Computed values

HSE06 predicts that CuGaSi<sub>2</sub>As<sub>4</sub> [I-4] has a magnetic moment of 0.00 μB/atom.
r2SCAN predicts that the potassium bismuth scandium oxide KBi<sub>2</sub>ScO<sub>6</sub> [R3] has a magnetic moment of 0.00 μB/atom.
r²SCAN+rVV10 predicts that the cesium chloride Cs<sub>2</sub>Cl<sub>3</sub> [P4<sub>2</sub>/mnm] has a magnetic moment of 0.00 μB/atom.
HSE06 gives Hf2SnN4 [Fd-3m] a magnetic moment of 0.00 μB/atom.
r²SCAN+rVV10 gives CaB<sub>2</sub>C<sub>4</sub> [Amm2] a magnetic moment of 0.00 μB/atom.
r2SCAN predicts that the lithium copper phosphide Li<sub>3</sub>Cu<sub>2</sub>P<sub>2</sub> [R-3m] has a magnetic moment of 0.00 μB/atom.
r2SCAN gives Hg<sub>2</sub>Nb<sub>2</sub>O<sub>6</sub>Se [C2] a magnetic moment of 0.00 μB/atom.
r2SCAN predicts that the strontium copper selenide SrCu<sub>4</sub>Se<sub>4</sub> [P-3m1] has a magnetic moment of 0.00 μB/atom.
PBEsol predicts that intermetallic CeRhIn [P-62m] has a magnetic moment of 0.00 μB/atom.
PBE predicts that LiGa3 [I4/mmm] has a magnetic moment of 0.00 μB/atom.
r²SCAN+rVV10 gives the thallium aluminum sulfide TlAlS<sub>2</sub> [I4/mcm] a magnetic moment of 0.00 μB/atom.
r²SCAN+rVV10 predicts that RbAgCrO4 [P3m1] has a magnetic moment of 0.00 μB/atom.